Simulation summary

crystal; symmetry; case; functional; formation energy [eV/atom]
zeta-Ti4N3; -; -; r²SCAN; -1.75
orthorhombic LaIrCu; Pnma; -; r²SCAN; -0.44
orthorhombic Ca3Bi2O; Pbam; -; r²SCAN; -1.63
B1 thorium monoarsenide; -; -; r²SCAN; -1.60
Ca4Se3; R-3m; -; r²SCAN; -1.95
L21 TbCu2In; -; -; r²SCAN; -0.38
tetragonal NaHf4N5; I4/m; -; r²SCAN; -1.78
trigonal ordered CdTe0.8Se0.2; P3m1; -; HSE06+D3; -0.50
triclinic Cu16Al15SbSe16S16; P1; no spin; r2SCANh; -0.85
LaBiO2Br2; Cm; no spin; r2SCAN+rVV10; -2.31
monoclinic ordered Ta0.5Nb0.5O2; P21/c; -; HSE; -2.67
Ca2CoNbO6; P21/c; -; r2SCAN+U; -2.79
triclinic Ag16Be8Si8Te31Se; P1; -; HSEsol; -0.25
Nb54N; P4/mmm; no spin; r²SCAN; -0.05
orthorhombic RbTl3O5; Pnma; -; r²SCAN; -0.94
monoclinic CaZrGe2O7; C2/c; -; r²SCAN; -2.66